Calculated properties

Formula & Space group & System & Functional & Remark & Result \\
\hline
Cd3SnSeTe3 & P4/mmm & - & HSE & without LO-TO splitting & highest Γ-point phonon frequency 147 cm^-1 \\
trigonal BaSrAl$_{2}$Ga$_{2}$O$_{8}$ & P$\bar{3}$, #147 & - & r2SCAN+SOC & - & atomic volume 14 Å^3/atom \\
orthorhombic SrMg$_{2}$O$_{3}$ & Immm, #71 & - & GGA-PBEsol & - & atomic volume 12 Å^3/atom \\
tetragonal Cd$_{2}$SSe & I4$_{1}$/amd, #141 & +1.5% biaxial strain parallel to (001) & MS2 & doubtful: the gap is so narrow that the bands may be crossed or inverted & theoretical minimum direct energy gap 0.798 eV \\
Zr6N2O & P-31m & - & GGA-PBEsol & - & lowest zone-center optical phonon frequency (negative if imaginary) 133.3 cm^-1; ρ$_{ph}$(300 K) in the ab plane 82.08 μΩ·cm; c-axis ρ$_{e}$-ph at room temperature 50.74 μΩ·cm; e-ph coupling constant 0.664; electron mean free path (EMFP) at room temperature 2.205 nm \\
orthorhombic Y$_{2}$AlSi$_{2}$ & Immm, #71 & - & r2SCAN+SOC & - & ΔH$_{f}$ -0.8 eV atom⁻¹ \\
tetragonal Y$_{4}$ZnAl & P4/mmm, #123 & - & GGA-PBEsol & - & basal-plane ρλ 16.49 10⁻¹⁶ Ω m²; ρλ product along [001] 26.59 10⁻¹⁶ Ω m²; polycrystalline Poisson's ratio ν (Hill average) 0.250; longitudinal acoustic velocity (polycrystalline average) 4.435 km s⁻¹; polycrystalline transverse sound velocity 2.559 km s⁻¹; θ$_{D}$ from the mean sound velocity 286.9 K \\
cubic NbMnRuIr & F$\bar{4}$3m, #216 & +1% biaxial strain parallel to (111), zero out-of-plane strain & GGA-PBEsol & - & net magnetization 1.2 Bohr magnetons per atom \\